r²SCAN gives Hf migration by the vacancy mechanism in La2O3 in P-3m1 (hexagonal, on La's site, paired with a vacancy of La, charge -2) a migration barrier in the (0 0 1) plane of 1.83 eV, a maximum E_saddle among steps that move the dopant of 1.83 eV and an upper bound on the 3D migration barrier of 3.13 eV. r²SCAN gives diffusion of the Ti_Ga-Va_Ga complex in wurtzite GaN (q = -2) (remark: this method missed its lab check) a migration barrier in the (0 0 1) plane of 2.31 eV. r²SCAN gives interstitial boron (Bᵢ) diffusion in α-quartz SiO₂ in P3₂21 (q = +3) a migration energy (E_m) parallel to [0 0 1] of 0.69 eV and an upper bound on the 3D migration barrier of 1.84 eV. r²SCAN predicts that interstitial aluminum (Alᵢ) diffusion in zircon-type HfSiO₄ in I4₁/amd (q = +3) has a migration energy (E_m) parallel to [0 0 1] of 0.55 eV and an upper bound on the 3D migration barrier of 2.12 eV. r²SCAN predicts that interstitial gold (Auᵢ) diffusion in bulk 2H-MoS₂ in P6₃/mmc (q = +1) (remark: r2SCAN's barrier changed by -0.11 eV from the smaller supercell to the larger, so it may not be converged in the cell's size) has a migration barrier in the (0 0 1) plane of 0.29 eV. CCSD(T) embedded in RPA+ predicts that interstitial hydrogen (Hᵢ) diffusion in zinc-blende BAs (q = -1) (remark: The region's orbitals weren't clearly set apart from the rest in both structures, so the two regions may not be alike; this method missed its lab check) has a migration energy E_m for 3D transport of 1.02 eV. HSE06 on a learned potential's paths gives interstitial selenium (Seᵢ) diffusion in 2H-ZnSe (path: the easiest) a migration energy barrier of 0.37 eV. r²SCAN predicts that interstitial chromium (Crᵢ) diffusion in ordered crystalline ZnGaInO₄ in P2/m (q = +3, unpaired electrons: 3) (remark: r2SCAN's barrier changed by +0.41 eV from the smaller supercell to the larger, so it may not be converged in the cell's size) has a migration energy (E_m) parallel to [0 1 0] of 1.25 eV.